Calculated properties

When O-site C in monoclinic hafnia (P2$_1$/c, monoclinic) (minimum-energy configuration at every charge state) is calculated with DD-r²SCAN (remark: not checked against measurements), the transition level above valence band (+3/+1) is 3.27 eV, the pressure coefficient of the transition level's height above the valence band (+3/+1) is 15 meV/GPa and the pressure coefficient of the transition level's depth below the conduction band (+3/+1) is -8 meV/GPa.

We ran r²SCAN+rVV10 on Cl-passivated Si(111) slab, one Cl per top Si atom, with 10.4 Cl per square nanometre adsorbed on it (lateral cell area of 1.15 nm²) (remark: a rebuilt layer, which a real surface needn't reach; this method missed its lab check on level shifts) and found that its shift of the vacuum level from the unmodified surface (against the potential deep in the slab) is 0.19 eV.

When an O atom (bonded to 1 In and 3 Zn; 3.87 Å from the defect) at interstitial H (charge -1; as a hydroxyl; nearest metals In at 2.6 Å, In at 2.6 Å, Zn at 2.7 Å, In at 2.7 Å and Zn at 2.7 Å) in amorphous indium-zinc oxide (1:1 In:Zn) is calculated with LAK on r²SCAN geometries (remark: such values missed their lab check; a learned potential made the glass; the structure isn't a minimum in HSE06; it may ionize in a larger cell; metals trap two of the electrons, and in HSE06 such forms are almost never as stable as charge +1; includes a lasting rearrangement of the glass), the quadrupole coupling C_Q of ¹⁷O is -1.99 MHz.

We ran scalar-relativistic MP2 on the isolated neutral Sc–W diatomic system (energies in the center-of-mass system, collision at zero impact parameter, lowest state found) (remark: not checked against measurements; lacks spin-orbit coupling, which matters here) and found that its distance of closest approach (at 30 eV) is 1.287 Å and its distance of closest approach (at 100 eV) is 1.053 Å.

When oxygen vacancy in amorphous indium–gallium oxide (In:Ga atomic ratio 3:1) (N = 180 atoms, sample 5, E$_F$ − E$_{CBM}$ = 0, with respect to ½O$_2$) is calculated with HSE06 (relaxed in HSE06) (remark: a learned potential made the glass; not checked against measurements), the formation energy at the most stable site (charge 0) is 2.26 eV.

When one impact of a neutral 25 eV He atom on clean (100) surface of tungsten (normal incidence, impact parameters 1.29 and 1.64 Å to two top-layer W atoms, slab at 0 K, depth measured from the topmost host atom, positive inward) is calculated with r²SCAN molecular dynamics (remark: one trajectory, not a mean), the depth of the projectile (at 61.2 fs) is -3.14 Å.

We ran rev-vdW-DF2 on an ordered monolayer of the alcohol C12H26O (R-OH → RO* + ½ H2, R = dodecyl) on bare Mo(110) (3.58 molecules per nm², 1 per cell) (remark: this kind of calculation missed its lab check; such changes were mostly too negative) and found that its change in work function on coating is -1.65 eV.

We ran RPBE ΔSCF on r²SCAN+rVV10 geometries on an N atom (bonded to 3 C, and to Ru of the surface) of intact adsorbed NMe3 on (2×2)-O/Ru(0001) (0.25 ML, hcp hollow) (surface concentration Γ = 0.99 nm⁻²) (remark: not checked against measurements) and found that its core-level N 1s binding-energy shift (relative to N bonded to 3 C in gaseous NMe3, after adding the adsorbate-free surface's work function) is 0.10 eV.

When cleavage along the (0001) plane of silica (P3$_1$21, trigonal) (α-quartz prototype, cleavage plane between layers spaced by 0.54 Å, terminating species O on each side) is calculated with r²SCAN+rVV10 on r²SCAN geometries (remark: not checked against measurements; may depend on the slab's thickness; the slab may have begun to change phase, so it may depend on the thickness), the relaxed work of separation (both faces together, in the 1×1 cell) is 1.422 J/m².

We ran DFT-r2SCAN on an O atom (bonded to 2 In and 1 Ga; 2.77 Å from the defect) at an O vacancy (charge +2; the missing O was bonded to 3 In and 1 Zn; nearest metals Zn at 2.1 Å, In at 2.4 Å, In at 2.7 Å, In at 2.8 Å and Ga at 3.2 Å) in amorphous oxide with a metal composition of In:Ga:Zn = 4:1:1 (remark: such values missed their lab check; a learned potential made the glass; includes a lasting rearrangement of the glass; the sign means little, as η is near 1) and found that its quadrupole coupling C_Q of ¹⁷O is 3.77 MHz and its field-gradient asymmetry η is 0.92.

We ran transition-state theory on r²SCAN+rVV10 on the reaction MoOF4 → MoOF3* + F* at a full inhibitor layer of bis(dimethylamino)dimethylsilane (bound by SiMe2(NMe2)2 + H* → SiC4H12N* + C2H7N; 1.8 per nm²), less one molecule per cell, on amorphous Al2O3 with 7.2 OH per nm² (1.11 nm² cell, gas at 10 Pa) (remark: not checked against measurements; from a constrained structure, not a true saddle; one patch of a glass that a learned potential made; the constraint may raise the top; the slab has a lower form; the top lies beyond the product, and no barrier on the way was located; with estimated vibrations) and found that its log10 of the prefactor of the reaction from the adsorbed state in s⁻¹ (400 °C) is 13.2.

When the reaction Al(CH3CH(CH2)CH3)I* → AlI* + CH3CH(CH2)CH3* on Al-terminated Al3Ti(110) is calculated with RPBE//rev-vdW-DF2, the activation barrier from the adsorbed reactant is 0.55 eV.